Computed values

MnAu2 in I4/mmm, neutral Au vacancy, 27-atom cell, Mn-rich by DFT-PBE => defect formation enthalpy ΔHf 0.92 eV
Bi2Sb2S3Se3 in Cm, no. 8, point defect Sb_S (q = 0) (site 2 of 3), relative to the pure elements, supercell of 30 atoms by r2SCAN+rVV10 (remark: doubtful: it includes the strain energy of another functional's geometry) => defect formation enthalpy ΔHf 1.19 eV
ordered WS1.5Se0.5 in P3m1, no. 156, point defect H_i (q = 0), relative to the pure elements, supercell of 24 atoms by DFT-PBE (remark: doubtful: it includes the strain energy of another functional's geometry) => defect formation enthalpy ΔHf 1.47 eV
Sn2GeSeTe2 in P3m1, neutral Ge-on-Sn antisite (next to 6 Te), 24-atom cell, from the pure elements by DFT-PBEsol => defect formation enthalpy ΔHf 0.41 eV